DFT results

PBE+D3(BJ) run on monoclinic indium monoselenide, uniaxial strain ∥ [010]: +0.75% finished: lowest optical phonon at the zone centre (negative if imaginary) = 51.08 cm⁻¹
GFN1-xTB (tight binding) run on orthorhombic CGe₇ (Amm2) finished: lowest optical phonon at the zone centre (negative if imaginary) = -95.80 cm⁻¹
GGA-PBE run on AuCo4GaS8 (F-43m) finished: lowest optical phonon at the zone centre (negative if imaginary) = 73.83 cm⁻¹, birefringence (extraordinary less ordinary index) = 0.000
rev-vdW-DF2 run on MnBr2 (P-3m1), on the lattice of CoBr2 finished: lowest optical phonon at the zone centre (negative if imaginary) = 94.74 cm⁻¹
CHGNet 0.3.0 (machine-learned potential) run on monoclinic Cd₃Se₄Zn (Pm), at a pressure of 2 GPa finished: lowest optical phonon at the zone centre (negative if imaginary) = 10.47 cm⁻¹
PET-OMat-S (machine-learned potential) run on cubic CoMn₇ (Im3̄m) finished: lowest optical phonon at the zone centre (negative if imaginary) = 14.26 cm⁻¹
PET-OMat-S (machine-learned potential) run on monoclinic O₄TaV (P2₁/c) finished: lowest optical phonon at the zone centre (negative if imaginary) = 69.74 cm⁻¹
PET-OMat-S (machine-learned potential) run on YMnGa (P4/nmm) finished: lowest optical phonon at the zone centre (negative if imaginary) = 100.8 cm⁻¹
PET-MAD-S 1.6 (machine-learned potential) run on tetragonal N₂ScY (P4/mmm) finished: lowest optical phonon at the zone centre (negative if imaginary) = 36.76 cm⁻¹
SevenNet-0 (machine-learned potential) run on orthorhombic Co₃Rh (Cmc2₁) finished: lowest optical phonon at the zone centre (negative if imaginary) = 102.4 cm⁻¹
EAM (force field) run on orthorhombic Co₃Cu₂Ni₃ (Pmm2) finished: lowest optical phonon at the zone centre (negative if imaginary) = 119.5 cm⁻¹
GGA-PBE run on M'-type yttrium tantalate finished: lowest optical phonon at the zone centre (negative if imaginary) = 107.2 cm⁻¹